Calculated properties

At the PBEsol level, Li2SiS3 (#36) (remark: without LO-TO splitting) shows a highest phonon wavenumber at q = 0 (without LO–TO splitting) of 584 cm⁻¹.
At the HSEsol level, Na3O4F (#139) (remark: without LO-TO splitting) shows a highest phonon wavenumber at q = 0 (without LO–TO splitting) of 1286 cm⁻¹.